DFT results

When S on C's site next to Sc on Si's site in 4H-SiC [P63mc] (4H polytype, charge +1, C3v symmetry) is calculated with DFT-r2SCAN, the mean distance from S to 3 Si neighbours (for the defect's S) is 2.166 Å and the net spin moment is 0 μB.